DFT results

Compound, Symmetry, System, Theory, Donor energy level below the bottom of the conduction band [eV], Defect acceptor level above the valence band edge [eV], "min(E_T − E_V, E_C − E_T) for the deepest defect level [eV]", "ΔE_form(H_i, q = +1) at the VBM [eV]"
CaMgSnTe3, P3m1, interstitial H atom (H_i), "r2SCAN+rVV10, against HSE06's band edges", 1.01, 0.17, 0.17, 1.72